Calculated properties

compound  space group  system  functional  remark  result  experiment
KWO$_{3}$  P6$_{3}$/mmc  -  DFT-r2SCAN  -  shear modulus 48 GPa; Young's modulus 125 GPa  -
Nb3Cd  C2/m  (001) surface  DFT-r2SCAN  -  work function 4.56 eV  -
Cs$_{2}$NaYBr$_{6}$  I4/m  -  r²SCAN+U, at the ground state's structure  -  estimated depth of Ce³⁺'s 5d level below the conduction band 1.13 eV  -
I-Cu$_{2}$WSe$_{4}$  -  -  r²SCAN+rVV10  -  volume 23.5 Å³ per atom  -
ScCoSi  P-62m  -  DFT-r2SCAN  -  volume 14.8 Å³ per atom  -
SnV$_{2}$CS$_{2}$  P$\bar{3}$m1  -  DFT-r2SCAN  -  formation energy -0.65 eV per atom  -
TeSeO$_{4}$  Pca2$_{1}$  -  r²SCAN+rVV10  -  formation energy -0.92 eV per atom  -
orthorhombic Ba1 N1 Tl1 Zr5  Pmmn, No. 59  -  DFT-PBEsol  -  net magnetic moment 0.00 μB per atom  -
FeCo5Al4  P4/mmm  (110) surface  DFT-r2SCAN  -  adsorption energy of whole H2O in r2SCAN -0.45 eV  -
TcIn$_{15}$Al$_{16}$Sb$_{31}$Te  Cm  -  r²SCAN+rVV10  -  net magnetic moment 0.08 μB per atom  -
KGdZn$_{6}$V$_{16}$O$_{48}$  P1  -  DFT-r2SCAN  the magnetic order is undecided  net magnetic moment 0.10 μB per atom  -
Ba24AgN8F23  P1  -  r²SCANh  -  formation energy -2.76 eV per atom  -
YMnFeO4  P21/c  -  DFT-r2SCAN  -  density 4.97 g/cm³; energy above competing phases 22 meV/atom; cohesive energy 5.89 eV/atom  -
In$_{3}$Se$_{2}$S  Pnnm  -  r²SCAN+rVV10  -  net magnetic moment 0.00 μB per atom  -
Tb$_{2}$C$_{2}$Te  C2/c  interstitial H ($\mathrm{H_{i}}$)  DFT-r2SCAN  4f moments left out  binding energy of one added H atom -0.28 eV; volume that one added H atom takes up 3.2 Å³; change of the cell's net moment with one H atom added 0.00 μB  -
Ac$_{11}$Cr$_{4}$ThN$_{20}$  P4  -  DFT-r2SCAN  -  net magnetic moment 0.00 μB per atom  -
Sn2Nb2O7  C2/m  -  DFT-r2SCAN  -  formation energy -2.27 eV per atom  -
Li$_{4}$Al$_{2}$SbTe$_{2}$I$_{3}$  P$\bar{4}$m2  -  r²SCAN+rVV10  -  bulk modulus 26 GPa  -
Dy2S3  Pnma  -  DFT-r2SCAN  -  density 6.52 g/cm³; energy above competing phases 14 meV/atom  density = 6.55 g/cm³ (orthorhombic)
Hf$_{2}$GeSiO$_{8}$  I$\bar{4}$  -  r²SCAN, of the electrons alone, at long wavelengths  -  refractive index 2.043; birefringence 0.036  -
ThPI  R-3m  -  DFT-r2SCAN  -  formation energy -1.47 eV per atom  -
CuTiRuO6  P42nm  -  DFT-r2SCAN  -  volume 10.2 Å³ per atom  -
tetragonal Ag2 Ca2 Nd1  P4/mbm, No. 127  -  DFT-r2SCAN  4f levels left out  theoretical band gap 0.00 eV  -
Sr$_{4}$Cu$_{3}$ReO$_{12}$  I4/mmm  -  r²SCAN+U  -  largest atomic moment 0.82 μB; magnetisation 0.00 T; size of the spin polarisation at Fermi level 0.00 %  -
ordered TiSe$_{1.5}$S$_{0.5}$  R$\bar{3}$m  (10$\bar{1}$4) surface plane  DFT-r2SCAN  -  surface energy 0.53 J/m²  -
Mg7Zn2As2Te6  P-4m2  -  r²SCAN+rVV10  -  formation energy -0.80 eV per atom  -
TlCu$_{15}$ZnBe$_{7}$Ge$_{8}$Te$_{32}$  P1  -  HSEsol  -  density 6.01 g/cm³; energy above competing phases 33 meV/atom  -
Dy$_{3}$CdO$_{2}$(BH$_{4}$)$_{2}$Br$_{4}$F  P3  -  r²SCAN+rVV10  -  formation energy -1.48 eV per atom  -
chalcopyrite-type ZnSiP$_{2}$  -  -  DFT-r2SCAN  -  theoretical least direct gap 1.56 eV  smallest direct gap = 2.96 eV (chalcopyrite, 298 K, at Gamma)
AgAu$_{2}$TaTe$_{4}$  P4/n  -  HSE06 with spin-orbit coupling  -  theoretical band gap 0.96 eV  -
Pd20Te7  R-3  (11-20) surface  DFT-r2SCAN  -  work function 4.63 eV  -
NbTe$_{2}$I$_{2}$  P$\bar{1}$  -  r²SCAN+rVV10  -  bulk modulus 22 GPa  -